First-principles data

Q: What does PBEsol+SOC give for Mn4CN [Fdd2]?
A: The net spin moment is 1.41 Bohr magnetons per atom.

Task: estimate the DFT-r2SCAN result for In2PbICl5 [P1].
Answer: K_0 11 GPa

Q: What does DFT-PBEsol give for PtAlO4 [Cmmm] (remark: without LO-TO splitting)?
A: The highest Γ-point phonon frequency is 790 cm^-1.

Task: estimate the SevenNet-l3i5 (machine-learned potential) result for BaSbO3 [R-3].
Answer: formation energy -2.03 eV/atom

Task: estimate the DFT-PBEsol result for VPd2Zn [P4/mmm].
Answer: Θ_D (elastic) 409.5 K

In experiments on Sc2S3 (Fddd), the band gap is 2.8 eV.
Task: estimate the WC result for Sc2S3 [C2/c].
Answer: calculated band gap 0.92 eV

Q: What does DFT-r2SCAN give for hexagonal molybdenum monophosphide (-1% biaxial strain in the (11-20) plane)?
A: The strain perpendicular to the (11-20) plane is 0.802 %.

Q: What does HSE06+D3(BJ) give for Ti2SnS3Se3 [P3m1] (remark: doubtful)?
A: The calculated minimum direct energy gap is 0.528 eV.

Q: What does DFT-PBEsol give for chalcopyrite magnesium silicon diphosphide (+3% uniaxial strain along [100]) (remark: without LO-TO splitting)?
A: The highest Γ-point phonon frequency is 482 cm^-1.

Task: estimate the DFT-PBEsol result for Ca2Zn2Sb2O [P63/mmc].
Answer: cell volume per atom 21.8 Å3/atom

Task: estimate the DFT-r2SCAN result for ZnTiPt6 [P4/mmm].
Answer: formation energy -0.71 eV/atom

Q: What does MACE-MPA-0 (machine-learned potential) give for Zr2PdAu3 [P4mm] (remark: without LO-TO splitting)?
A: The highest Γ-point phonon frequency is 185 cm^-1.

Task: estimate the DFT-HSE06 result for ordered Zn0.5Cd0.25Hg0.25S0.75Se0.25 [Pm] (-2.4% biaxial strain in the (001) plane).
Answer: calculated minimum direct energy gap 1.516 eV, energy relative to the unstrained structure 8.520 meV per atom and mean in-plane stress (negative in compression) -2.441 GPa

Q: What does DFT (LDA) give for NaAgLiSb [P63mc]?
A: The cell volume per atom is 20.3 Å3/atom.

Task: estimate the DFT-r2SCAN result for SrPd3Au2 [P6/mmm].
Answer: resistivity ρ at 300 K 16.5 μΩ cm

Q: What does LDA+SOC give for Ba4TeSeH4 [Cmmm] (remark: doubtful: it includes the strain energy of another functional's geometry)?
A: The formation energy is -1.13 eV/atom.

Q: What does DFT-r2SCAN give for CuAgIn4 [P4/mmm] (on the lattice of AuAgIn4)?
A: The lowest zone-centre optic mode frequency (negative when imaginary) is 57.14 cm^-1.

Q: What does DFT-r2SCAN give for CuBC4N4 (copper(I) tetracyanoborate) [P-43m] (-2.4% biaxial strain in the (001) plane, other dimensions held)?
A: The nearest-neighbor distance averaged over all atoms is 1.263 angstrom, the smallest first-neighbour distance of carbon is 1.148 angstrom and the longest C bond length in the first coordination shell is 1.148 angstrom.

Q: What does DFT-PBEsol give for KGaSiS4 [I-4] (remark: without LO-TO splitting)?
A: The highest Γ-point phonon frequency is 502 cm^-1.

Task: estimate the DFT-PBEsol result for CdInPS [R3m] (-1.2% uniaxial strain along [0001]).
Answer: cell volume per atom 24.9 Å3/atom

Q: What does PET-OMAD-S+D3(BJ) (machine-learned potential) give for Na2Li2CaP2 [R-3m] (-2.4% uniaxial strain along [1-100])?
A: The cell volume per atom is 17.7 Å3/atom.

Task: estimate the vdW-DF-cx result for Y2Au3Zn [R-3m].
Answer: density of states within about 0.2 eV of the Fermi energy 0.667 states/eV per atom

Q: What does rev-vdW-DF2 give for BaAg2HfSe3S [P1]?
A: The formation energy is -1.06 eV/atom.

Task: estimate the DFT-PBEsol result for MgHfZrAg [P4mm].
Answer: elastic modulus C13 71.89 GPa, elastic modulus C33 113.7 GPa, elastic modulus C44 62.10 GPa, Drude ħω_p (rms average over x, y and z) 3.976 eV, ω_p (basal plane) 3.959 eV and Drude plasma energy ħω_p along the c axis 4.008 eV